Computed values

Within r²SCAN, NiRuCu3 (Imm2) is found to have a density of states within about 0.2 eV of the Fermi level of 0.878 states/eV per atom.
Ni5Pd (P4/mmm) (no spin) was studied in r²SCAN, where its density of states within about 0.2 eV of the Fermi level equals 2.430 states/eV per atom and its energy relative to the ferromagnetic start equals 122.9 meV per Ni atom.
Within vdW-DF-C09, Ru2AgCu5 (P3m1) (on the lattice of Ru2NiCu5) (remark: doubtful: the average over energy may be far from the value at the Fermi level itself, and can even change the other way) is found to have a density of states within about 0.2 eV of the Fermi level of 0.766 states/eV per atom.
Within r²SCAN, Ta8Ge (I4/mmm) (on the lattice of Ta8In) is found to have a density of states within about 0.2 eV of the Fermi level of 0.906 states/eV per atom, an elastic constant C11 of 143.5 GPa, an elastic constant C12 of 221.5 GPa, an elastic constant C13 of 145.3 GPa, an elastic constant C33 of 231.2 GPa and an elastic constant C44 of 69.65 GPa.